Relaxed structures from a DFT study of N on O's site next to Zn on Al's site in Al2O3 (R-3c)

They can include metastable forms and reference structures, such as a clean host or a free molecule. Learned potentials proposed many of the starting structures, and made any amorphous part.

A periodic cell (Al75NO113Zn, charge -1, net moment 1 μB), relaxed in DD-r2SCAN (32.2% exact exchange):
190
Lattice="4.7188 10.8976 -4.2966 7.0782 -9.5354 -4.2966 -11.797 -1.3622 -4.2966" pbc="T T T"
O -0.721 -1.461 -11.816
O 1.638 0.113 -11.813
O -0.916 1.37 -11.81
Al 0 0.005 -10.98
Al -0.001 -2.721 -10.507
Al -2.36 1.364 -10.501
Al 2.36 1.363 -10.506
O 0.911 -4.086 -9.666
O -1.633 -2.825 -9.663
O 3.074 -2.832 -9.67
O -3.988 -1.252 -9.668
O 5.444 -1.25 -9.67
O 0.721 -1.249 -9.668
O -1.446 0.003 -9.666
O 3.273 -0.005 -9.677
O 5.446 1.249 -9.677
O -3.993 1.253 -9.666
O 0.722 1.254 -9.664
O -1.639 2.833 -9.668
O 3.081 2.834 -9.666
O -3.801 4.085 -9.668
O 0.914 4.088 -9.661
O -1.64 5.342 -9.664
O -1.643 -5.324 -9.647
O -3.812 -4.061 -9.634
Al -0.008 -5.452 -8.834
Al -4.718 -5.443 -8.824
Al -2.358 -1.361 -8.829
Al 2.358 -1.362 -8.834
Al 7.083 -1.373 -8.827
Al -4.725 2.726 -8.826
Al -0.003 2.729 -8.825
Al 4.716 2.716 -8.833
Al -2.358 6.814 -8.828
Al -2.361 -4.088 -8.351
Al 2.354 -4.089 -8.357
Al -4.719 -0.001 -8.355
Al 0 0.002 -8.357
Al 4.726 -0.012 -8.366
Al 9.441 0.001 -8.357
Al -2.366 4.087 -8.356
Al -4.719 8.18 -8.359
Al -4.714 -8.158 -8.346
Al 2.361 4.087 -8.345
O 4.01 1.453 -7.556
O -0.913 -9.534 -7.518
O -3.082 -8.284 -7.506
O -5.449 -6.698 -7.501
O -0.724 -6.7 -7.511
O -3.275 -5.442 -7.499
O 1.442 -5.447 -7.513
O -5.446 -4.197 -7.51
O -0.724 -4.195 -7.514
O 3.982 -4.195 -7.512
O -3.079 -2.611 -7.511
O 1.632 -2.617 -7.521
O 6.353 -2.613 -7.518
O -5.622 -1.37 -7.521
O -0.913 -1.359 -7.521
O 3.806 -1.372 -7.529
O 8.526 -1.352 -7.514
O -3.083 -0.111 -7.519
O 1.64 -0.117 -7.529
O 6.359 -0.114 -7.521
O -5.436 1.468 -7.515
O -0.729 1.47 -7.521
O 8.717 1.473 -7.518
O -3.274 2.723 -7.518
O 1.445 2.724 -7.516
O 6.171 2.718 -7.522
O -5.43 3.982 -7.52
O -0.737 3.974 -7.535
O 4 3.975 -7.516
O 8.71 3.976 -7.516
O -7.795 5.58 -7.512
O -3.087 5.563 -7.523
O 1.638 5.556 -7.507
O -5.627 6.821 -7.514
O -0.915 6.81 -7.517
O -3.082 8.066 -7.521
Al -7.08 -6.813 -6.677
Al -2.36 -6.809 -6.677
Al 2.353 -6.814 -6.683
Al -4.717 -2.726 -6.68
Al -0.005 -2.724 -6.684
Al 4.721 -2.726 -6.685
Al 9.437 -2.715 -6.671
Al 2.378 1.348 -6.698
Al -7.087 1.37 -6.683
Al -2.365 1.361 -6.68
Al 7.084 1.355 -6.681
Al -0.015 5.438 -6.668
Al -4.721 5.451 -6.685
Al 4.724 5.469 -6.678
Al -2.359 9.538 -6.687
Al -9.449 2.75 -6.266
Al 2.36 -9.538 -6.208
Al -4.721 -5.449 -6.2
Al -0.001 -5.449 -6.207
Al 4.705 -5.441 -6.206
Al -7.077 -1.36 -6.212
Al -2.361 -1.362 -6.207
Al 2.356 -1.38 -6.211
Al 7.079 -1.365 -6.205
Al -4.723 2.725 -6.204
Al -0.012 2.712 -6.203
Al 4.739 2.713 -6.216
Al -2.366 6.815 -6.206
Al 2.364 6.826 -6.207
Al 7.091 6.817 -6.205
O 3.08 -8.065 -5.368
O 0.911 -6.814 -5.369
O 5.613 -6.808 -5.362
O -1.636 -5.56 -5.366
O 3.076 -5.561 -5.367
O -8.707 -3.968 -5.373
O -3.995 -3.977 -5.363
O 0.725 -3.977 -5.375
O 5.437 -3.975 -5.364
O -6.163 -2.723 -5.369
O -1.449 -2.723 -5.378
O 3.272 -2.735 -5.372
O -8.716 -1.468 -5.372
O -3.996 -1.473 -5.369
O 0.716 -1.477 -5.377
O 5.442 -1.476 -5.371
O -6.355 0.106 -5.369
O -1.642 0.106 -5.372
O 3.087 0.055 -5.374
O 0.908 1.342 -5.393
O 5.652 1.348 -5.378
O -8.522 1.367 -5.362
O -3.812 1.356 -5.37
O 3.147 2.475 -5.428
O -1.654 2.605 -5.37
O -3.998 4.198 -5.368
O 0.596 4.195 -5.38
O 5.448 4.193 -5.374
O -1.479 5.469 -5.365
O 3.364 5.569 -5.406
O 0.727 6.699 -5.368
O 5.487 6.724 -5.365
O 3.086 8.303 -5.373
O 0.912 9.534 -5.37
O 7.783 -5.55 -5.323
O -6.335 2.61 -5.34
Zn 2.4 4.08 -4.675
Al 4.716 -8.173 -4.529
Al -2.353 -4.086 -4.53
Al 2.356 -4.089 -4.532
Al -9.44 0.011 -4.54
Al -4.726 -0.003 -4.534
Al -0.002 0.004 -4.531
Al 4.722 -0.006 -4.538
Al -2.359 4.092 -4.534
Al 4.725 8.171 -4.536
Al 2.356 -6.812 -4.058
Al -4.718 -2.728 -4.056
Al 0.004 -2.718 -4.066
Al 4.719 -2.727 -4.059
Al 2.378 1.342 -4.095
Al -7.082 1.366 -4.062
Al -2.372 1.36 -4.059
Al 4.709 5.452 -4.052
Al 0.022 5.43 -4.044
O 1.639 -5.338 -3.224
O -0.906 -4.071 -3.249
O 3.806 -4.089 -3.22
O -3.082 -2.831 -3.221
O 1.642 -2.834 -3.229
O -5.443 -1.257 -3.224
O -0.727 -1.257 -3.224
O 4.001 -1.261 -3.218
O -3.281 -0.004 -3.222
O 1.441 -0.023 -3.232
O -5.445 1.246 -3.217
O -0.759 1.231 -3.211
O 4.017 1.234 -3.227
O -3.096 2.832 -3.221
O -0.944 4.09 -3.209
N 1.622 2.745 -3.127
O 3.888 4.134 -3.144
O 1.589 5.392 -3.146
Al -2.358 -1.358 -2.384
Al 2.36 -1.362 -2.39
Al -0.055 2.718 -2.358
Al 0.001 0 -1.914
O 0.916 -1.36 -1.074
O -1.64 -0.106 -1.071
O 0.706 1.461 -1.048

A periodic cell (Al75NO113Zn, charge -2), relaxed in DD-r2SCAN (32.2% exact exchange):
190
Lattice="4.7188 10.8976 -4.2966 7.0782 -9.5354 -4.2966 -11.797 -1.3622 -4.2966" pbc="T T T"
O -0.727 -1.467 -11.809
O 1.637 0.109 -11.811
O -0.919 1.37 -11.813
Al -0.001 0.006 -10.979
Al 0.004 -2.721 -10.503
Al -2.357 1.366 -10.505
Al 2.359 1.362 -10.512
O -1.645 -5.335 -9.662
O 0.911 -4.089 -9.667
O -1.631 -2.828 -9.664
O 3.074 -2.833 -9.674
O 0.722 -1.252 -9.67
O -3.986 -1.248 -9.67
O 5.44 -1.248 -9.672
O -1.446 -0.001 -9.673
O 3.274 -0.002 -9.678
O -3.986 1.256 -9.667
O 0.721 1.252 -9.677
O 5.444 1.253 -9.674
O -1.64 2.841 -9.673
O 3.081 2.835 -9.68
O -3.804 4.088 -9.668
O 0.911 4.087 -9.67
O -1.642 5.345 -9.664
O -3.811 -4.063 -9.643
Al -0.01 -5.456 -8.839
Al -4.728 -5.434 -8.817
Al -2.355 -1.358 -8.827
Al 2.358 -1.356 -8.828
Al 7.073 -1.364 -8.825
Al -4.718 2.723 -8.829
Al 0.001 2.723 -8.826
Al 4.713 2.721 -8.835
Al -2.363 6.815 -8.83
Al -4.718 -8.159 -8.373
Al -2.359 -4.092 -8.357
Al 2.352 -4.086 -8.357
Al -4.723 -0.009 -8.35
Al 4.71 0.004 -8.352
Al 9.435 0.006 -8.354
Al -2.36 4.089 -8.357
Al -4.729 8.178 -8.359
Al 0.011 0.009 -8.348
Al 2.359 4.075 -8.349
O -0.752 1.479 -7.557
O 4.02 3.997 -7.567
O -0.912 -9.54 -7.516
O -3.082 -8.284 -7.516
O -5.453 -6.698 -7.5
O -0.72 -6.7 -7.516
O -3.274 -5.436 -7.499
O 1.444 -5.449 -7.52
O -5.447 -4.199 -7.511
O -0.721 -4.196 -7.521
O 3.974 -4.189 -7.516
O -3.067 -2.617 -7.512
O 1.63 -2.62 -7.524
O 6.353 -2.609 -7.519
O -5.581 -1.396 -7.522
O -0.91 -1.359 -7.52
O 3.811 -1.383 -7.548
O 8.52 -1.336 -7.508
O -3.08 -0.112 -7.519
O 1.646 -0.118 -7.537
O 6.351 -0.107 -7.52
O -5.417 1.48 -7.514
O 4.003 1.475 -7.545
O 8.713 1.479 -7.52
O -3.268 2.73 -7.518
O 1.435 2.723 -7.54
O 6.176 2.723 -7.528
O -5.432 3.984 -7.525
O -0.734 3.984 -7.53
O 8.711 3.98 -7.52
O -7.79 5.574 -7.514
O -3.086 5.562 -7.522
O 1.636 5.56 -7.528
O -5.628 6.812 -7.51
O -0.92 6.811 -7.522
O -3.086 8.064 -7.523
Al -7.082 -6.809 -6.681
Al -2.362 -6.811 -6.683
Al 2.359 -6.81 -6.685
Al -4.704 -2.734 -6.681
Al 0.001 -2.725 -6.678
Al 4.717 -2.722 -6.685
Al 9.441 -2.704 -6.678
Al -7.074 1.378 -6.685
Al -2.354 1.362 -6.683
Al 7.079 1.363 -6.678
Al -4.719 5.449 -6.683
Al -0.005 5.448 -6.678
Al 4.712 5.443 -6.682
Al -2.361 9.536 -6.681
Al 2.363 1.367 -6.587
Al 2.357 -9.533 -6.206
Al -4.723 -5.454 -6.203
Al -0.003 -5.452 -6.211
Al 4.72 -5.444 -6.209
Al -7.052 -1.351 -6.214
Al -2.354 -1.362 -6.202
Al 2.359 -1.356 -6.213
Al 7.073 -1.358 -6.201
Al -9.485 2.715 -6.24
Al -4.712 2.725 -6.209
Al 0.005 2.726 -6.206
Al 4.727 2.728 -6.227
Al -2.363 6.813 -6.206
Al 2.356 6.795 -6.193
Al 7.072 6.804 -6.21
O 0.838 1.321 -5.482
O 3.12 2.679 -5.494
O 3.085 -8.063 -5.37
O 0.919 -6.815 -5.38
O 5.621 -6.808 -5.373
O -1.639 -5.558 -5.377
O 3.081 -5.559 -5.371
O -8.717 -3.983 -5.37
O -3.999 -3.98 -5.368
O 0.719 -3.987 -5.371
O 5.432 -3.967 -5.364
O -6.162 -2.725 -5.366
O -1.451 -2.736 -5.376
O 3.265 -2.73 -5.374
O -8.716 -1.472 -5.379
O -3.986 -1.478 -5.36
O 0.714 -1.492 -5.378
O 5.439 -1.469 -5.369
O -1.644 0.106 -5.372
O 3.123 0.066 -5.438
O -3.801 1.362 -5.369
O 5.652 1.365 -5.38
O -6.335 2.618 -5.361
O -1.643 2.621 -5.373
O -3.996 4.201 -5.371
O 0.702 4.234 -5.412
O 5.463 4.202 -5.389
O 3.276 5.443 -5.372
O -1.461 5.461 -5.373
O 0.711 6.719 -5.383
O 5.441 6.701 -5.369
O 3.071 8.275 -5.358
O 0.906 9.537 -5.369
O 7.775 -5.525 -5.299
O -6.327 0.107 -5.34
O -8.494 1.366 -5.347
Al -9.442 0.01 -4.554
Al 4.725 -8.169 -4.537
Al -2.36 -4.093 -4.528
Al 2.354 -4.087 -4.534
Al -4.709 -0.001 -4.526
Al 0.028 0.018 -4.542
Al 4.686 0.024 -4.541
Al 2.348 4.005 -4.525
Al -2.357 4.096 -4.53
Al 4.711 8.166 -4.525
Al 2.359 -6.812 -4.063
Al -4.721 -2.727 -4.057
Al -0.009 -2.717 -4.054
Al 4.713 -2.713 -4.063
Al -7.076 1.355 -4.063
Al -2.354 1.358 -4.06
Al 4.711 5.446 -4.064
Al 0.027 5.437 -4.049
Zn 2.338 1.392 -3.811
O 1.638 -5.345 -3.225
O -0.916 -4.089 -3.222
O 3.804 -4.086 -3.222
O 1.631 -2.861 -3.218
O -3.093 -2.844 -3.219
O -5.44 -1.258 -3.215
O -0.776 -1.287 -3.222
O 3.993 -1.259 -3.219
O 1.348 -0.151 -3.192
O -3.282 -0.001 -3.218
O -0.749 1.23 -3.216
O 4.17 1.228 -3.188
O -5.441 1.253 -3.213
O -3.092 2.832 -3.226
N 1.583 2.971 -3.208
O -0.962 4.119 -3.217
O 3.865 4.114 -3.215
O 1.637 5.45 -3.227
Al -2.374 -1.374 -2.384
Al 2.355 -1.382 -2.385
Al 0.011 2.734 -2.426
Al -0.008 -0.02 -1.915
O -1.646 -0.118 -1.067
O 0.903 -1.383 -1.042
O 0.703 1.452 -1.046

A periodic cell (Al75NO113Zn, net moment 2 μB), relaxed in r2SCAN:
190
Lattice="4.7594 10.9914 -4.332 7.1392 -9.6175 -4.332 -11.8986 -1.3739 -4.332" pbc="T T T"
O -0.733 -1.488 -11.896
O 1.649 0.113 -11.91
O -0.92 1.376 -11.913
Al 0 0.002 -11.069
Al 0.002 -2.747 -10.578
Al -2.381 1.375 -10.588
Al 2.382 1.376 -10.597
O 5.487 -1.261 -9.75
O 0.73 1.264 -9.754
O 5.492 1.263 -9.759
O -1.648 2.86 -9.75
O 3.112 2.861 -9.757
O 0.923 4.127 -9.761
O -1.655 5.387 -9.75
O -1.654 -5.383 -9.748
O -3.842 -4.114 -9.743
O 0.921 -4.123 -9.74
O -1.649 -2.857 -9.742
O 3.106 -2.86 -9.746
O -4.027 -1.26 -9.748
O 0.732 -1.257 -9.735
O -1.456 0.005 -9.741
O 3.297 0.003 -9.747
O -4.027 1.263 -9.744
O -3.836 4.117 -9.746
Al -4.765 -5.488 -8.906
Al -0.003 -5.498 -8.907
Al -2.38 -1.373 -8.903
Al 2.385 -1.375 -8.91
Al 7.139 -1.372 -8.902
Al -4.756 2.744 -8.9
Al 0.009 2.752 -8.943
Al 4.768 2.751 -8.921
Al -2.383 6.872 -8.907
Al -4.757 -8.237 -8.422
Al -2.381 -4.122 -8.424
Al 2.374 -4.119 -8.42
Al -4.76 -0.006 -8.418
Al -0.002 0.005 -8.418
Al 4.769 -0.004 -8.436
Al 9.519 -0.001 -8.411
Al -2.386 4.127 -8.43
Al 2.39 4.13 -8.434
Al -4.769 8.24 -8.412
O -0.922 -9.618 -7.585
O -3.107 -8.354 -7.584
O -5.492 -6.757 -7.579
O -0.728 -6.76 -7.587
O -3.304 -5.491 -7.582
O 1.458 -5.495 -7.582
O -5.493 -4.233 -7.583
O -0.729 -4.236 -7.582
O 4.021 -4.227 -7.58
O -3.104 -2.638 -7.579
O 1.643 -2.625 -7.581
O 6.404 -2.631 -7.582
O -5.655 -1.393 -7.585
O -0.921 -1.37 -7.574
O 3.829 -1.372 -7.599
O 8.593 -1.368 -7.576
O -3.105 -0.112 -7.578
O 6.41 -0.109 -7.584
O -5.472 1.489 -7.576
O -0.731 1.497 -7.583
O 4.064 1.493 -7.616
O 8.792 1.487 -7.577
O -3.291 2.751 -7.578
O 1.457 2.755 -7.609
O 6.23 2.751 -7.585
O -5.489 4.008 -7.579
O -0.729 4.036 -7.602
O 4.048 4.02 -7.608
O 8.793 4.011 -7.581
O -7.866 5.603 -7.573
O -3.111 5.608 -7.582
O 1.648 5.606 -7.587
O -5.682 6.864 -7.563
O -0.929 6.878 -7.585
O -3.114 8.133 -7.58
O 1.631 -0.07 -7.548
Al 2.463 1.417 -6.769
Al -7.14 -6.867 -6.745
Al -2.38 -6.867 -6.749
Al 2.381 -6.868 -6.741
Al -4.757 -2.753 -6.743
Al -0.009 -2.754 -6.735
Al 4.751 -2.74 -6.741
Al 9.516 -2.74 -6.739
Al -7.126 1.381 -6.736
Al -2.381 1.369 -6.733
Al 7.142 1.374 -6.738
Al -4.761 5.491 -6.737
Al 0 5.527 -6.742
Al 4.759 5.49 -6.737
Al -2.378 9.619 -6.747
Al 2.381 -9.613 -6.257
Al -4.764 -5.493 -6.262
Al 0 -5.501 -6.26
Al 4.755 -5.487 -6.256
Al -7.127 -1.368 -6.254
Al -2.385 -1.383 -6.255
Al 2.361 -1.375 -6.259
Al 7.133 -1.37 -6.253
Al -4.754 2.749 -6.255
Al -9.534 2.757 -6.265
Al -0.024 2.833 -6.335
Al 4.781 2.762 -6.268
Al -2.386 6.872 -6.258
Al 2.382 6.863 -6.25
Al 7.134 6.856 -6.254
O 3.116 0.106 -5.494
O 3.105 2.688 -5.514
O 3.113 -8.132 -5.414
O 0.928 -6.871 -5.424
O 5.677 -6.867 -5.416
O -1.653 -5.606 -5.422
O 3.11 -5.607 -5.415
O 7.858 -5.597 -5.4
O -8.793 -4.021 -5.412
O -4.037 -4.012 -5.417
O 0.727 -4.027 -5.412
O 5.483 -4.003 -5.416
O -1.465 -2.763 -5.417
O -6.221 -2.749 -5.416
O 3.292 -2.747 -5.418
O -8.793 -1.49 -5.416
O -4.03 -1.489 -5.41
O 0.717 -1.521 -5.402
O 5.477 -1.476 -5.419
O -6.397 0.114 -5.393
O -1.667 0.093 -5.396
N 0.769 1.327 -5.395
O -8.601 1.373 -5.427
O -3.831 1.377 -5.411
O 5.684 1.379 -5.422
O -6.408 2.639 -5.417
O -1.643 2.643 -5.423
O -4.029 4.234 -5.414
O 5.496 4.233 -5.415
O 0.722 4.252 -5.433
O -1.462 5.502 -5.418
O 3.301 5.492 -5.415
O 5.486 6.75 -5.408
O 0.724 6.766 -5.419
O 3.099 8.345 -5.398
O 0.918 9.619 -5.411
Al 4.76 -8.243 -4.571
Al -2.391 -4.126 -4.574
Al 2.381 -4.126 -4.571
Al -9.515 0 -4.581
Al -4.754 -0.001 -4.568
Al 4.743 0.018 -4.572
Al -2.381 4.13 -4.57
Al 2.376 4.1 -4.588
Al 4.751 8.225 -4.556
Al -0.05 -0.117 -4.479
Al 2.385 -6.87 -4.092
Al -0.004 -2.791 -4.081
Al -4.764 -2.745 -4.095
Al 4.753 -2.739 -4.094
Al -7.134 1.371 -4.093
Al -2.382 1.373 -4.086
Al 0.002 5.501 -4.087
Al 4.753 5.487 -4.089
Zn 2.374 1.339 -3.946
O 3.838 -4.122 -3.251
O 4.017 -1.261 -3.256
O -3.108 2.861 -3.252
O 3.833 4.11 -3.258
O 1.65 5.416 -3.254
O 1.653 -5.395 -3.246
O -0.929 -4.138 -3.245
O -3.12 -2.87 -3.245
O 1.645 -2.889 -3.238
O -5.487 -1.264 -3.248
O -0.776 -1.322 -3.231
O 1.364 -0.135 -3.184
O -3.304 -0.001 -3.241
O -0.741 1.25 -3.233
O 4.149 1.249 -3.217
O -5.484 1.266 -3.247
O 1.581 2.961 -3.245
O -0.937 4.132 -3.249
Al -2.404 -1.39 -2.394
Al 2.38 -1.407 -2.39
Al -0.021 2.755 -2.402
Al 0.004 -0.025 -1.876
O -1.653 -0.118 -1.071
O 0.729 1.487 -1.083
O 0.912 -1.4 -1.037

A periodic cell (Al75NO113Zn, charge -1, net moment 1 μB), relaxed in r2SCAN:
190
Lattice="4.7594 10.9914 -4.332 7.1392 -9.6175 -4.332 -11.8986 -1.3739 -4.332" pbc="T T T"
O -0.727 -1.475 -11.913
O 1.652 0.114 -11.911
O -0.923 1.382 -11.91
Al 0 0.006 -11.074
Al 0 -2.745 -10.591
Al -2.38 1.376 -10.587
Al 2.38 1.375 -10.591
O 3.1 -2.856 -9.75
O 3.301 -0.005 -9.756
O 5.493 1.26 -9.756
O -1.658 -5.371 -9.727
O -3.845 -4.096 -9.713
O 0.919 -4.122 -9.745
O -1.647 -2.849 -9.743
O -4.023 -1.263 -9.748
O 0.727 -1.26 -9.748
O 5.49 -1.261 -9.749
O -1.458 0.003 -9.747
O -4.027 1.264 -9.745
O 0.728 1.265 -9.745
O -1.653 2.857 -9.748
O 3.108 2.858 -9.745
O -3.834 4.12 -9.748
O 0.922 4.123 -9.74
O -1.654 5.388 -9.744
Al -4.758 -5.49 -8.899
Al -0.008 -5.499 -8.909
Al -2.378 -1.373 -8.904
Al 2.378 -1.373 -8.909
Al 7.143 -1.383 -8.901
Al -4.766 2.749 -8.901
Al 4.757 2.739 -8.907
Al -0.003 2.753 -8.9
Al -2.379 6.872 -8.904
Al -4.754 -8.227 -8.417
Al -2.382 -4.124 -8.417
Al 2.374 -4.124 -8.424
Al -4.759 -0.001 -8.422
Al 0 0.002 -8.424
Al 4.766 -0.012 -8.432
Al 9.522 0.001 -8.423
Al -2.387 4.123 -8.423
Al 2.381 4.121 -8.411
Al -4.76 8.25 -8.426
O -0.921 -9.617 -7.579
O -3.108 -8.355 -7.569
O -5.496 -6.755 -7.563
O -0.73 -6.757 -7.572
O -3.304 -5.489 -7.561
O 1.455 -5.494 -7.574
O -5.492 -4.233 -7.572
O -0.73 -4.231 -7.575
O 4.016 -4.231 -7.575
O -3.105 -2.634 -7.573
O 1.646 -2.639 -7.583
O 6.407 -2.635 -7.58
O -5.67 -1.382 -7.583
O -0.921 -1.371 -7.583
O 3.838 -1.384 -7.591
O 8.599 -1.363 -7.575
O -3.109 -0.112 -7.581
O 1.654 -0.118 -7.591
O 6.413 -0.114 -7.583
O -5.482 1.481 -7.576
O -0.736 1.483 -7.584
O 4.044 1.466 -7.617
O 8.792 1.487 -7.58
O -3.302 2.747 -7.579
O 1.457 2.747 -7.578
O 6.224 2.741 -7.583
O -5.477 4.016 -7.583
O -0.743 4.008 -7.597
O 4.035 4.008 -7.578
O 8.786 4.011 -7.579
O -7.863 5.627 -7.575
O -3.114 5.611 -7.585
O 1.651 5.604 -7.569
O -5.677 6.879 -7.577
O -0.924 6.869 -7.58
O -3.109 8.136 -7.583
Al 2.397 1.36 -6.752
Al -7.141 -6.871 -6.735
Al -2.381 -6.868 -6.734
Al 2.374 -6.873 -6.74
Al -4.757 -2.75 -6.737
Al -0.005 -2.748 -6.74
Al 4.761 -2.749 -6.742
Al 9.519 -2.738 -6.726
Al -7.146 1.381 -6.738
Al -2.386 1.373 -6.738
Al 7.145 1.367 -6.738
Al -4.762 5.497 -6.742
Al -0.016 5.486 -6.727
Al 4.762 5.512 -6.734
Al -2.379 9.62 -6.743
Al 2.381 -9.62 -6.257
Al -0.001 -5.496 -6.256
Al 4.748 -5.489 -6.256
Al -7.138 -1.371 -6.261
Al -2.381 -1.375 -6.256
Al 2.377 -1.391 -6.259
Al 7.14 -1.376 -6.254
Al -4.764 2.749 -6.253
Al -0.012 2.736 -6.252
Al 4.779 2.738 -6.264
Al -9.531 2.768 -6.316
Al -2.388 6.874 -6.255
Al 2.383 6.88 -6.254
Al 7.149 6.875 -6.254
Al -4.761 -5.496 -6.25
O 3.174 2.499 -5.471
O 3.107 -8.135 -5.413
O 0.92 -6.873 -5.413
O 5.664 -6.867 -5.409
O -1.65 -5.608 -5.409
O 3.104 -5.609 -5.411
O 7.85 -5.596 -5.367
O -8.783 -4.003 -5.417
O -4.03 -4.011 -5.407
O 0.731 -4.011 -5.418
O 5.484 -4.008 -5.408
O 3.3 -2.758 -5.416
O -6.216 -2.746 -5.413
O -1.462 -2.747 -5.421
O -8.791 -1.481 -5.417
O -4.03 -1.487 -5.413
O 0.722 -1.49 -5.421
O 5.489 -1.488 -5.415
O -6.408 0.107 -5.413
O -1.655 0.107 -5.417
O 3.112 0.058 -5.417
O -8.592 1.378 -5.403
O -3.844 1.368 -5.414
O 0.915 1.354 -5.438
O 5.7 1.36 -5.422
O -6.389 2.633 -5.382
O -1.668 2.627 -5.414
O -4.033 4.235 -5.413
O 0.6 4.234 -5.425
O 5.495 4.229 -5.418
O -1.492 5.517 -5.411
O 3.385 5.603 -5.447
O 0.732 6.757 -5.412
O 5.529 6.78 -5.41
O 3.112 8.372 -5.417
O 0.92 9.616 -5.414
Zn 2.408 4.104 -4.693
Al 4.758 -8.243 -4.57
Al -2.374 -4.122 -4.568
Al 2.376 -4.124 -4.571
Al -9.519 0.011 -4.58
Al -4.765 -0.004 -4.573
Al -0.001 0.004 -4.572
Al 4.762 -0.005 -4.577
Al -2.38 4.128 -4.574
Al 4.765 8.241 -4.576
Al 2.377 -6.871 -4.089
Al -4.758 -2.752 -4.088
Al 4.759 -2.751 -4.09
Al 0.003 -2.742 -4.097
Al -7.141 1.377 -4.092
Al -2.391 1.371 -4.091
Al 2.397 1.362 -4.119
Al 0.021 5.479 -4.076
Al 4.746 5.496 -4.083
O 1.652 -5.384 -3.25
O -0.915 -4.108 -3.273
O 1.656 -2.859 -3.255
O -5.489 -1.268 -3.251
O -0.733 -1.268 -3.251
O 1.453 -0.021 -3.259
O 4.054 1.245 -3.252
O 3.838 -4.124 -3.246
O -3.109 -2.857 -3.247
O 4.036 -1.271 -3.245
O -3.309 -0.005 -3.248
O -0.763 1.243 -3.239
O -5.491 1.257 -3.243
N 1.643 2.781 -3.159
O -3.122 2.857 -3.248
O -0.953 4.128 -3.238
O 3.923 4.17 -3.166
O 1.601 5.44 -3.17
Al -2.378 -1.371 -2.406
Al 2.38 -1.373 -2.412
Al -0.046 2.746 -2.391
Al 0.001 0.001 -1.93
O 0.923 -1.372 -1.083
O -1.653 -0.107 -1.081
O 0.717 1.476 -1.063
